DFT results

crystal & case & method & remark & result \\
\hline
amorphous SiO2 layer between (110)-oriented tungsten electrodes with an additional 1.8 oxygen atoms per square nanometre & O atom (bonded to 3 W at 2.00 to 2.12 Å; 1.1 Å outside the electrode's outer plane) in a stack & LAK ΔSCF on r2SCAN geometries & atoms' shifts narrowly missed their lab check; one small model of the interface; the stack has a lower, rebuilt form; the shift's zero is unsure by a few tenths of an eV & O 1s binding energy shift relative to the average in amorphous SiO2 at 3 to 5.5 Å from the metal -2.21 eV \\
the reaction OH* → H* + O* on Ru(0001) precovered with 7.9 O per nm² & 1.02 nm² cell & harmonic transition-state theory on optB88-vdW//rev-vdW-DF2 & the same calculation in rev-vdW-DF2 missed its lab check on clean surfaces' barriers & log10(k1/s⁻¹), forward step, T = 200 °C 0.1; log10(k1/s⁻¹), forward step, T = 300 °C 2.3; log10(k1/s⁻¹), forward step, T = 400 °C 3.9; log10 of the reverse rate coefficient in s⁻¹ per surface site at 300 °C, for unit coverages of the reacting species 3.4 \\
Ti at the Al(111)/Ti-terminated TiN(111) coincidence interface & minimum-energy site, areal solute density 1/0.90 nm⁻², commensurate 13:12 surface cells, θ = 16.1°, ε(TiN) = -1.7%, -1.7% & r²SCAN & an idealized interface, with no sites tried inside the TiN; may depend on the cell's size & solute-to-nearest-Al distance for the Ti solute 2.74 Å; μ_Hirshfeld(Ti solute) 0.00 μ_B; Voronoi volume of the Ti solute 15.9 Å^3 \\
the reaction TaCp(CO)* → Ta(CO)* + (Cp)* on N-terminated ε-TaN(10-11) & - & harmonic transition-state theory on r2SCAN+rVV10//rev-vdW-DF2 & the same calculation in rev-vdW-DF2 missed its lab check on barriers; no saddle, and the path may rise further & log10(k1/s⁻¹), forward step, T = 200 °C -3.6; log10(k1/s⁻¹), forward step, T = 300 °C -0.8; log10(k1/s⁻¹), forward step, T = 400 °C 1.2; log10 of the reverse rate coefficient in s⁻¹ per surface site at 300 °C, for unit coverages of the reacting species 9.8 \\